Calculations on sphalerite-type GaN with Ca and Nb occupying 4.17% and 2.08% of the cation sublattice, respectively (stress-free, one quasi-random Ga45Ca2NbN48 cell) with DFT-PBEsol (remark: not checked against measurements) yield an a of 4.535 Å. Calculations on the reaction MoO2Cl2 → MoO2Cl* + Cl* at a full inhibitor layer of acetic acid (bound by AcOH → C2H3O2* + ½ H2; 7.6 per nm²), less one molecule per cell, on clean (0001) facet of Ru (1.57 nm² cell, gas at 10 Pa) with transition-state theory on optB88-vdW//r2SCAN+rVV10 (remark: not checked against measurements; from a constrained structure, not a true saddle; the adsorbed precursor is ionized, so this holds only at about one per cell; the top may be a constrained point on the way into the layer; with estimated vibrations) yield a log10(k/s⁻¹) from the adsorbed state at 400 °C of 9.9.